[HSE06 on r²SCAN+rVV10 geometries] 180° ferroelectric domain wall parallel to (010) in the polar orthorhombic (Pca2_1) phase of Hf0.125Zr0.875O2, tetragonal pattern in antiphase across the wall, in-register polar layers, local Pbca (space group 61) arrangement, 168-site random-alloy model, one configuration only (remark: not checked against measurements): domain wall formation energy per unit area = -4 mJ/m²